Compound, Case, Functional, Remark, Result
mono-F-terminated Si(100)-(2×1) (one F bonded to each dimer atom), "etch step (*Si)SiF3 + HF(g) → *SiH + SiF4(g) (HF breaking the last Si-Si back bond; once the site has reacted with 2 F2), 1.18 nm² cell", r2SCAN+rVV10, -, "zero-point correction to the activation barrier from the adsorbed state -0.10 eV; zero-point energy correction to the transition-state energy, relative to the separated reactants -0.04 eV; ZPE correction to the adsorption energy before reaction 0.07 eV; reaction ZPE change, ΔZPE_rxn (separated products minus separated reactants) 0.01 eV"
Cl-terminated Si(001)-(2×1), "reaction H(g) + Cl* → HCl(g) (abstraction by a radical) at a surface Ge atom next to Si, 2.36 nm² cell", r2SCAN+rVV10, -, zero-point energy correction to the activation energy from the adsorbed state -0.01 eV; zero-point energy correction to the transition-state energy relative to the separated reactants 0.02 eV; ZPE correction to the adsorption energy of the unreacted adsorbed state 0.03 eV; difference in zero-point energy between the separated products and the separated reactants (products minus reactants) 0.14 eV
"NH₂/NH-terminated β-Si₃N₄(0001) (6.0 NH₂ nm⁻², 6.0 NH nm⁻²)", "reaction N-H* + SiH4 → N-SiH3* + H2 (first ligand exchange), 1.50 nm² cell", r2SCAN+rVV10, -, zero-point energy correction to the activation energy from the adsorbed state -0.12 eV; zero-point energy correction to the transition-state energy relative to the separated reactants -0.07 eV; ZPE correction to the adsorption energy of the unreacted adsorbed state 0.05 eV; difference in zero-point energy between the separated products and the separated reactants (products minus reactants) -0.16 eV
"clean Si(001)-2×1, with one P atom in the nearest like top site that isn't bonded to the site", "reaction GeH4(g) → GeH3* + H* (dissociative adsorption) at the two atoms of one dimer (bare Si and bare Si), 2.36 nm² cell", r2SCAN+rVV10, -, zero-point energy correction to the activation energy from the adsorbed state -0.02 eV; zero-point energy correction to the transition-state energy relative to the separated reactants 0.00 eV; ZPE correction to the adsorption energy of the unreacted adsorbed state 0.03 eV; difference in zero-point energy between the product and the separated reactants (product minus reactants) 0.06 eV
bare anatase TiO₂(101), "ligand transfer O* + Hacac → O-H* + acac*, which hands acac to a top Ti atom (originally bonded to 5 O), 1.55 nm² cell", r2SCAN+rVV10, -, "zero-point correction to the activation barrier from the adsorbed state -0.14 eV; zero-point energy correction to the transition-state energy, relative to the separated reactants -0.13 eV; ZPE correction to the adsorption energy before reaction 0 eV; reaction ZPE change, ΔZPE_rxn (product minus separated reactants) -0.02 eV"
otherwise H-covered 4H-SiC(11-20), "reaction H(g) + Cl* → HCl(g) (abstraction by a radical) at a surface Si atom, a neighbouring C bears H, 1.07 nm² cell", r2SCAN+rVV10, -, zero-point energy correction to the activation energy from the adsorbed state 0.03 eV; zero-point energy correction to the transition-state energy relative to the separated reactants 0.05 eV; ZPE correction to the adsorption energy of the unreacted adsorbed state 0.02 eV; difference in zero-point energy between the separated products and the separated reactants (products minus reactants) 0.13 eV
ZnF₂ surface with (110) orientation, "ligand transfer F* + TiCl4 → Cl* + TiFCl3, which hands Cl to a top Zn atom (originally bonded to 5 F), 1.65 nm² cell", r2SCAN+rVV10, the saddle may be that of another motion, "zero-point correction to the activation barrier (from an intermediate) -0.01 eV; zero-point energy correction to the transition-state energy, relative to the separated reactants -0.01 eV"
clean 2×1-reconstructed Si(001) surface with one Sb atom at the nearest like surface site to which the reaction site is not bonded, "reaction SiH2Cl2(g) → SiHCl2* + H* (dissociative adsorption) at the two atoms of one dimer (bare Si and bare Si), 2.36 nm² cell", r2SCAN+rVV10, -, zero-point energy correction to the activation energy from the adsorbed state -0.02 eV; zero-point energy correction to the transition-state energy relative to the separated reactants -0.01 eV; ZPE correction to the adsorption energy of the unreacted adsorbed state 0.01 eV; difference in zero-point energy between the product and the separated reactants (product minus reactants) 0.02 eV
clean GaAs(001)-β2(2×4), "reaction AsH3(g) → AsH2* + H* (dissociative adsorption; AsH2 goes to the Ga atom and H to the As atom) at a threefold atom at the trench's edge and the dimer atom that it bears (bare Ga and bare As), 2.55 nm² cell", r2SCAN+rVV10, -, zero-point energy correction to the activation energy from the adsorbed state -0.09 eV; zero-point energy correction to the transition-state energy relative to the separated reactants -0.04 eV; ZPE correction to the adsorption energy of the unreacted adsorbed state 0.06 eV; difference in zero-point energy between the product and the separated reactants (product minus reactants) 0.04 eV
GaN(101̄0) with coadsorbed OH (one on each surface Ga) and H (one on each surface N), "etch step *Ga + *OH + HF(g) → *Ga-F + H2O(g) (HF turning OH into H2O), 0.99 nm² cell", r2SCAN+rVV10, -, ZPE correction to the activation energy from the adsorbed state -0.02 eV; ZPE correction to the transition-state energy relative to the separated reactants 0.08 eV; zero-point energy correction to the adsorption energy prior to reaction 0.1 eV; zero-point correction ΔE_ZPE to the energy of reaction from isolated reactants to isolated products 0.00 eV
"diamond(111), with one H on each top C atom", "etch step (*C)3CH + H2O(g) → (*C)3C(OH) + H2(g) (H2O replacing H), 0.88 nm² cell", r2SCAN+rVV10, -, "zero-point correction to the activation barrier from the adsorbed state -0.30 eV; zero-point energy correction to the transition-state energy, relative to the separated reactants -0.27 eV; ZPE correction to the adsorption energy before reaction 0.02 eV; reaction ZPE change, ΔZPE_rxn (separated products minus separated reactants) -0.22 eV"
bare Mo(110) facet, "reaction OH* → O* + H* (ligand's decomposition on a metal; following H2O → OH* + H), 1.12 nm² cell", r2SCAN+rVV10, -, zero-point vibrational energy correction to the barrier height -0.18 eV; zero-point energy correction to the reaction energy -0.11 eV
H-covered Ge(001)-2×1, "reaction Ge2H6(g) + H* → GeH3* + GeH4(g) (exchange with a surface group; the molecule's Ge atom gives one of its own H atoms to the leaving group, and takes the surface's) at a surface Ge atom, 2.56 nm² cell", r2SCAN+rVV10, -, zero-point energy correction to the activation energy from the adsorbed state -0.10 eV; zero-point energy correction to the transition-state energy relative to the separated reactants -0.07 eV; ZPE correction to the adsorption energy of the unreacted adsorbed state 0.02 eV; difference in zero-point energy between the separated products and the separated reactants (products minus reactants) -0.01 eV
hydroxylated low-cristobalite SiO₂(101) with 4.9 non-geminal silanols per nm², "etch step (*O)2(*S)SiF + HCl(g) → (*O)(*S)SiClF + *OH (HCl breaking the Si-O back bond; S in place of one of the site's O neighbours), 1.63 nm² cell", r2SCAN+rVV10, -, "zero-point correction to the activation barrier from the adsorbed state 0.06 eV; zero-point energy correction to the transition-state energy, relative to the separated reactants 0.12 eV; ZPE correction to the adsorption energy before reaction 0.06 eV; reaction ZPE change, ΔZPE_rxn (product minus separated reactants) 0.12 eV"
HfF₄ (100) with one HfF₄ unit added, "ligand transfer F* + AlCl(CH3)2 → Cl* + AlF(CH3)2, which hands Cl to the added Hf atom (originally bonded to 6 F), 1.52 nm² cell", r2SCAN+rVV10, -, "zero-point correction to the activation barrier from the adsorbed state 0.00 eV; zero-point energy correction to the transition-state energy, relative to the separated reactants 0.05 eV; ZPE correction to the adsorption energy before reaction 0.06 eV; reaction ZPE change, ΔZPE_rxn (separated products minus separated reactants) 0.00 eV"
amorphous InGaZnO4 with 6.9 OH per nm², "reaction O-H* + O-SiH2(NHtBu)* → (O)2SiH2* + tBuNH2 (later ligand exchange; following O-H* + SiH2(NHtBu)2 → O-SiH2(NHtBu)* + tBuNH2; the grafted Si is bonded to one O of the surface), 1.16 nm² cell", r2SCAN+rVV10, one patch of a glass that a learned potential made; the saddle covers only part of the step, zero-point vibrational energy correction to the barrier height 0.05 eV